DFT results

Formula & Symmetry & Case & Method & Remark & Result \\
\hline
CdIn4P4S & R3m, rhombohedral & - & GGA-PBEsol & - & calculated energy gap 0.46 eV \\
TaMo8 & I4/mmm, tetragonal & 1.5 GPa & r²SCAN & without LO-TO splitting & top zone-centre optical mode 281 cm-1 \\
Y2Cu2Sn & P2/m, monoclinic & - & GGA-PBEsol & - & electronic density of states near the Fermi level (within about 0.4 eV) 0.664 states/eV per atom \\
RbCa2O6At & R-3, rhombohedral & - & HISS+SOC & - & V/N 16.5 Å³/atom \\